{"compound": "intermetallic ZrAg5", "space_group": "#123", "system": "Mg_Ag (site 3 of 3), 1 of 20 replaced", "method": "HSE", "density of states within about 0.4 eV of the Fermi level [states/eV per atom]": 0.456}
{"compound": "ZrPdAs (zirconium palladium arsenide)", "space_group": "#194", "system": "neutral Pd_Zr (site 2 of 2), vs. pure elements, 36 atoms/cell", "method": "r2SCAN+D3(BJ)-ATM", "remark": "doubtful", "formation energy [eV]": 2.41}
{"compound": "CsRbK2Pt2Te4", "space_group": "#5", "method": "HSE", "remark": "doubtful", "mean electron effective mass [electron masses]": 0.43}
{"compound": "intermetallic Mn2FeCo", "space_group": "#8", "method": "GGA-PBEsol", "volume [Å³ per atom]": 10.0}
{"compound": "Ta3Nb5P8 (tantalum niobium phosphide)", "space_group": "#8", "system": "C_P (site 4 of 8), 1 of 16 replaced", "method": "r²SCAN", "lattice constant a [Å]": 15.12, "lattice constant b [Å]": 3.317, "lattice constant c [Å]": 11.87, "mean distance from the doped site to its 6 nearest neighbours [Å]": 2.395, "change in volume per atom [%]": -1.589}
{"compound": "B5P2AsSb2", "space_group": "R3m", "method": "r²SCAN", "lattice constant a [Å]": 3.454, "lattice constant c [Å]": 42.43, "density [g/cm³]": 4.936, "mean distance to the nearest neighbour [Å]": 2.037, "shortest distance between two atoms [Å]": 1.928}
{"compound": "Nb2Mo2CN3", "space_group": "#10", "method": "HSEsol", "computed band gap [eV]": 0.00}
{"compound": "RuCoGa2", "space_group": "Fm-3m", "system": "(110) surface, 8.3 Å film", "method": "GGA-PBEsol", "density of states within about 0.2 eV of the Fermi level [states/eV per atom]": 1.097}
{"compound": "KLi6BiO6", "space_group": "R-3m", "system": "Si substituting for Bi, 1 in 4", "method": "AM05", "net spin moment of the cell [μB]": 1, "largest spin moment on one atom [μB]": 0.142}
{"compound": "SrZn3Ga", "space_group": "I4mm", "method": "HSE", "density of states within about 0.4 eV of the Fermi level [states/eV per atom]": 0.385}
{"compound": "Ti5Sb3 (titanium antimonide)", "space_group": "#140", "system": "(101) slab, 9.6 Å slab", "method": "r²SCAN", "work function [eV]": 4.07}
{"compound": "Ba2AuSb (barium gold antimonide)", "space_group": "#225", "system": "neutral Au_Sb, 32-atom supercell", "method": "GGA-PBEsol", "remark": "doubtful: the moment doesn't fit the electron count, so bands are partly filled on this k-mesh", "net spin moment of the cell [μB]": 1.538, "largest spin moment on one atom [μB]": 0.177}
{"compound": "intermetallic Ca3Zn (100) surface", "space_group": "#62", "system": "11.8 Å slab", "method": "r²SCAN", "surface energy [J/m²]": 0.64}
{"compound": "SnZrNb2S8", "space_group": "P3m1", "system": "Al substituting for Sn, 1 in 4", "method": "r2SCAN+D3(BJ)", "substitution energy [eV]": -1.12}
{"compound": "spinel nickel germanate", "method": "SOGGA11", "computed widest gap near the Fermi level [eV]": 0.685, "computed gap between filled and empty levels [eV]": 0.685}
{"compound": "intermetallic MgPd4Sn2 (0001) surface", "space_group": "#166", "system": "7.2 Å slab", "method": "HSE", "remark": "doubtful: it includes the strain energy of another functional's geometry", "surface energy [J/m²]": 0.62}